Computed values

Crystal	Symmetry	System	Functional	Remark	Result
amorphous SiO2 with 4.1 OH per nm²	-	reaction O-H* + Hf(NMe2)4 → O-Hf(NMe2)3* + HNMe2 (Hf(NMe2)4 = tetrakis(dimethylamido)hafnium) at a full inhibitor layer of 1,2,4-triazole (bound by triazole + OH* → C2H2N3* + H2O; 3.4 per nm²), 1.45 nm² cell, gas at 10 Pa	transition-state theory on rev-vdW-DF2//r2SCAN+rVV10	not checked against measurements; a higher saddle may lie on the way; an unconfirmed saddle; one patch of a glass that a learned potential made; other bonds change too; the slab has a lower form; with estimated vibrations	log₁₀ of the net reaction rate per surface site (s⁻¹) at 150 °C, side reactions ignored -7.9; log₁₀ of the net reaction rate per surface site (s⁻¹) at 250 °C, side reactions ignored -7.3; log₁₀ of the net reaction rate per surface site (s⁻¹) at 350 °C, side reactions ignored -6.9
scission of surface-bound Al(CH3)2Cl into surface-bound Al(CH3)Cl and CH3 on the Al/Rh termination of RhAl(110)	-	-	rev-vdW-DF2	this method missed its lab check	reaction barrier measured from the adsorbed reactant 0.00 eV; energy of the activated complex relative to the reactant in the gas phase -1.62 eV
chlorine interstitial defect in amorphous In-Ga-Zn oxide of metal composition In:Ga:Zn = 5:1:3	-	electron chemical potential at the CBM, ½Cl2 as the reservoir	HSE06 (relaxed in HSE06)	a learned potential made the glass; not checked against measurements	site-to-site variation (standard deviation) of ΔHf for the defect with charge -1 0.41 eV
Fd-3m Ge_(1−x)Bi_x with x = 1.56% (6.8×10²⁰ substitutional Bi atoms per cm³)	-	neutral dopants in a periodic supercell, undoped r2SCAN lattice parameters	r2SCAN meta-GGA	not checked against measurements; rough, as the carriers share unlike valleys	calculated lattice-strain contribution to the doping-induced band gap change -0.054 eV
an adlayer of CH3O on Si-terminated CoSi2(111)	-	1.12 nm² cell	optB88-vdW//rev-vdW-DF2	not checked against measurements; lies above a mixture of thinner and denser layers in rev-vdW-DF2	Ē_f per adsorbate (θ = 3.6 nm⁻², zero of energy: CH4(g), H2O(g), H2(g)) 0.08 eV; Ē_f per adsorbate (θ = 5.4 nm⁻², zero of energy: CH4(g), H2O(g), H2(g)) 0.02 eV
amorphous indium gallium zinc oxide with an atomic ratio of In:Ga:Zn = 3:1:2	-	O atom (bonded to 2 Ga and 2 Zn at 1.86 to 2.08 Å), sample 2, generated by quenching, no defect introduced	HSE06 on r2SCAN geometries	such values missed their lab check; a learned potential made the glass	¹⁷O quadrupolar coupling constant C_Q -3.43 MHz
pristine W(110)	-	reaction Hf(NMe2)4 → Hf(NMe2)3* + NMe2* (Hf(NMe2)4 = tetrakis(dimethylamido)hafnium), 1.13 nm² supercell	RPBE//r2SCAN+rVV10	r2SCAN+rVV10 missed its lab check on barriers; a higher saddle may lie on the way	ETS − EIS, with the adsorbed state as initial state (IS) 0.45 eV; transition-state energy relative to the separated reactants 0.25 eV
amorphous indium gallium zinc oxide with an atomic ratio of In:Ga:Zn = 2:1:3	-	Zn atom (neighbours O at 1.89, 1.90, 2.02 and 2.02 Å; nearest metal Ga at 2.88 Å; 2.48 Å from the defect) at interstitial H (charge +1; as a hydroxyl; nearest metals Zn at 2.5 Å, Zn at 2.5 Å, In at 2.7 Å, Zn at 2.7 Å and In at 3.0 Å)	r2SCAN meta-GGA	not checked against measurements; a learned potential made the glass; without the cell's charged background, about 0.2 eV higher per unit of positive charge; with the core hole its sign may differ	Zn 1s binding energy shift without final-state effects, relative to the Zn average in the defect-free film 0.25 eV; initial-state chemical shift of the Zn 1s XPS binding energy from the same atom's defect-free value 0.38 eV
CH3CC* → CH2CC* + H* on Ru(0001)	-	-	harmonic transition-state theory on r2SCAN+rVV10//rev-vdW-DF2	the same calculation in rev-vdW-DF2 missed its lab check on barriers	log10 kf(200 °C) in s⁻¹ 6.6; log10 kf(300 °C) in s⁻¹ 7.7; log10 kf(400 °C) in s⁻¹ 8.5; log10 of the reverse rate constant in s⁻¹ at 300 °C, per site at unit coverages 7.6
pristine α-Al2O3(0001)	-	O atom (bonded to N, and to Al of the surface) of intact adsorbed N2O, adsorbed at an areal density of 0.73/nm²	HSE06 ΔSCF on r2SCAN+rVV10 geometries	less sure, as electrons probably drifted into a level that the hole pulls down	O 1s BE (vs. E_vac of the adsorbate-free surface, one-point calibration to experiment) 541.78 eV; O 1s relative binding energy (substrate line set to zero) 6.55 eV
InGaZnO4 (amorphous)	-	In atom (neighbours O at 2.07, 2.09, 2.19, 2.20 and 2.21 Å; nearest metal In at 3.23 Å; 2.36 Å from the defect) at an O vacancy (charge +2; the missing O was bonded to 1 In, 2 Ga and 1 Zn; nearest metals Ga at 2.3 Å, In at 2.4 Å, Ga at 2.5 Å, Ga at 2.8 Å and Zn at 2.9 Å)	r2SCAN ΔSCF	not checked against measurements; a learned potential made the glass; without the cell's charged background, about 0.2 eV higher per unit of positive charge	In 3d core-level binding energy shift relative to the In average in the defect-free film 0.50 eV
cubic Cu	Fm-3m, no. 225	1/6[11-2](111) slip	RPBE on r2SCAN geometries	not checked against measurements	unstable stacking fault energy γ_usf with relaxation only normal to the slip plane 153 mJ/m²; generalized stacking fault energy (GSFE) at the end of the slip path, relaxed only normal to the fault plane 38.2 mJ/m²
4H-SiC(0001) with all other surface sites terminated by H	-	reaction CH3* + H* → CH2* + H2(g) (elimination from an adsorbed fragment; the group's H leaves with the other site's H, and its C atom bonds to that site) at two neighbouring top atoms (Si-CH3 and Si-H), 0.98 nm² supercell	r2SCAN+rVV10	-	length of the new carbon–silicon bond in the reaction product 1.99 Å
aqueous conversion of [WO(O2)(OH)2(H2O)2] (distorted pentagonal bipyramidal, singlet, ligand bound by 2 O) to [WO(O2)(OH)2] (square pyramidal, singlet, ligand bound by 2 O)	-	balanced by liquid water; ligand, in any protonation state: peroxide	r2SCAN-D4/SMD//B3LYP-D4 with no outer waters	not checked against measurements	Gibbs energy change under standard-state conditions at 25 °C 12.5 kJ mol⁻¹
water attack on the SiN_x model cluster Si(NH2)3-N(SiH3)2 in the aqueous phase with rupture of the Si–N bond	-	extra explicit H2O: 3, medium: pure water, mechanism: associative	ωB97M-V/SMD//B3LYP-D4	this method missed its lab check; probably overstates the barrier, as another protonated group would leave first; ωB97M-V's Si-N barriers are far below those from measured etch rates	gas-phase electronic contribution to ΔG‡ at 25 °C 80.8 kJ mol⁻¹; continuum solvation contribution to ΔG‡ at 25 °C 10.4 kJ mol⁻¹; zero-point vibrational energy (ZPVE) contribution to the Gibbs energy of activation at 25 °C -10.3 kJ mol⁻¹; thermal enthalpy contribution to the Gibbs free energy of activation at 25 °C -4.4 kJ mol⁻¹; entropy correction (-TΔS) to the Gibbs activation energy at 25 °C 13.0 kJ mol⁻¹
single Sn adatom on a freestanding 1T-SnS2 monolayer	-	-	rev-vdW-DF2	depends on the cell's size; not checked against measurements	binding energy of the free neutral atom to the sheet (positive if bound) 3.09 eV